Simulation summary

Formula  Theory  Remark  Result
hexagonal Ho(0001) on cubic YH2(111)  r²SCAN+rVV10  -  interfacial work of separation 2.05 J m⁻²; minimum atom–atom distance between film and substrate 2.22 Å; work function difference (Ho minus YH2) 0.392 eV
Fd-3m HfMo2(100) on I41/amd TiO2(112)  r²SCAN+rVV10  this method failed a lab check: work of separation  interfacial work of separation 2.99 J m⁻²
orthorhombic Sr3As4(110) on cubic ZnS(100)  r²SCAN+rVV10  -  interfacial work of separation 0.847 J m⁻²; minimum atom–atom distance between film and substrate 2.34 Å; dipole-induced potential shift at the interface -1.16 eV
P-4m2 InGaSb2(100) [zincblende (110)] on Cmcm La3TaO7(001)  r²SCAN+rVV10  -  interfacial work of separation 0.584 J m⁻²; minimum atom–atom distance between film and substrate 2.16 Å; dipole-induced potential shift at the interface 1.70 eV